HSE06 hybrid DFT gives amorphous gallium zinc oxide (Ga:Zn = 1:1 in atomic ratio) with interstitial hydrogen (average of 3 sites, each coordinated by 1 Ga) (remark: a learned potential made the glass; not checked against measurements; in r2SCAN it would probably ionise first at some sites; a larger cell would probably lower r2SCAN's barrier at some sites) a minimum barrier for a single hop converting M–H to hydroxyl, q = -1 of 0.99 eV.
HSE06 hybrid DFT gives oxygen vacancy occupied by one hydrogen atom in low-density amorphous InGaZnO₄ (ρ = 5.53 g/cm³) (averaged over 3 sites with neighbourhood 2 In + 1 Ga) (remark: a learned potential made the glass; not checked against measurements) a minimum barrier for a single hop converting M–H to hydroxyl, q = +1 of 1.15 eV.
DD-PBE0 predicts that two H trapped at one O vacancy in amorphous In–Ga–Zn–O with an In:Ga:Zn cation ratio of 3:2:1 (averaged over sites) (remark: a learned potential made the glass; not checked against measurements; in r2SCAN it would probably ionise first at some sites) has a lowest barrier for a single H hop between metal atoms, charge state 0 of 0.74 eV and a smallest single-jump barrier from two H on metal atoms to one on a metal and one in an OH group in the 0 charge state of 1.34 eV.
DD-PBE0 predicts that amorphous indium gallium oxide (In:Ga = 1:5 in atomic ratio) with interstitial hydrogen (averaged over sites) (remark: a learned potential made the glass; not checked against measurements; a larger cell would probably lower r2SCAN's barrier at some sites) has a minimum barrier for a single hop converting M–H to hydroxyl, q = -1 of 1.31 eV.
HSE06 hybrid DFT gives an O vacancy in amorphous In-Ga-Zn oxide (In:Ga:Zn = 1:2:1) (mean over 4 sites with 1 In + 1 Ga + 1 Zn around the O site) (remark: a learned potential made the glass; not checked against measurements) a lowest single-hop barrier, charge +2, vacancy moving of 0.51 eV.
HSE06 hybrid DFT predicts that interstitial H in amorphous In-Zn oxide (In:Zn = 2:1) (mean over 7 sites with 1 In + 1 Zn around the site) (remark: a learned potential made the glass; not checked against measurements; in r2SCAN it would probably ionise first at some sites; a larger cell would probably lower r2SCAN's barrier at some sites) has a lowest barrier for a single H hop between metal atoms, charge state -1 of 0.86 eV.
DD-PBE0 gives a H₂_i molecule in a-In-Ga-Zn-O at an In:Ga:Zn atomic ratio of 3:1:1 (average over sites adjacent to voids) (remark: a learned potential made the glass; not checked against measurements) a lowest one-step dissociation barrier of H₂ to M–H and O–H (charge 0) of 0.57 eV and a lowest single-jump migration energy E_m of H₂ (charge 0) of 1.07 eV.
HSE06 hybrid DFT gives a-Ga₂O₃ with interstitial H (average of 14 sites, each coordinated by 2 Ga) (remark: a learned potential made the glass; not checked against measurements) a minimum barrier for a single hop converting M–H to hydroxyl, q = -1 of 1.48 eV.
HSE06 hybrid DFT gives interstitial H in amorphous In-Ga-Zn-O with an In:Ga:Zn atomic ratio of 3:1:2 (averaged over sites) (remark: a learned potential made the glass; not checked against measurements) a lowest single-hop barrier, charge +1, proton hopping to another O of 0.70 eV.
HSE06 (relaxed in HSE06) predicts that O vacancy in amorphous In–Ga–Zn–O with a cation ratio In:Ga:Zn of 1:1:2 (averaged over sites) (remark: a learned potential made the glass; not checked against measurements) has a lowest single-hop barrier, charge +2, vacancy moving of 0.69 eV.
HSE06 (relaxed in HSE06) predicts that two H trapped at one O vacancy in amorphous In–Ga–Zn–O with an In:Ga:Zn cation ratio of 2:1:1 (averaged over sites) (remark: a learned potential made the glass; not checked against measurements; a larger cell would probably lower r2SCAN's barrier at some sites) has a lowest single-step barrier for H₂ formation from two metal-bound H atoms in charge state 0 of 1.41 eV.
HISS gives oxygen vacancy in amorphous gallium–zinc oxide (Ga:Zn atomic ratio 5:1) (averaged over sites) (remark: a learned potential made the glass; not checked against measurements) a lowest single-hop barrier, charge +2, vacancy moving of 0.80 eV.
HISS predicts that oxygen vacancy in amorphous indium–zinc oxide (In:Zn atomic ratio 1:5) (averaged over sites) (remark: a learned potential made the glass; not checked against measurements; only 5 of 24 sites gave a value; in r2SCAN it would probably ionise first at most sites; a larger cell would probably lower r2SCAN's barrier at most sites) has a lowest single-hop barrier, charge 0, vacancy moving of 1.43 eV.
HSE06 (relaxed in HSE06) gives two H trapped at one O vacancy in amorphous In–Ga–Zn–O with an In:Ga:Zn cation ratio of 5:1:6 (averaged over sites) (remark: a learned potential made the glass; not checked against measurements) a lowest barrier for a single H hop between metal atoms, charge state 0 of 0.70 eV.
r2SCAN meta-GGA predicts that interstitial H in amorphous In-Ga-Zn-O with an In:Ga:Zn atomic ratio of 2:3:1 (averaged over sites) (remark: a learned potential made the glass; not checked against measurements; in r2SCAN it would probably ionise first at some sites) has a lowest barrier for a single H hop between metal atoms, charge state -1 of 0.92 eV.
HISS predicts that interstitial H in amorphous In-Ga-Zn-O with an In:Ga:Zn atomic ratio of 1:3:6 (averaged over sites) (remark: a learned potential made the glass; not checked against measurements; in r2SCAN it would probably ionise first at some sites) has a lowest barrier for a single H hop between metal atoms, charge state -1 of 0.84 eV.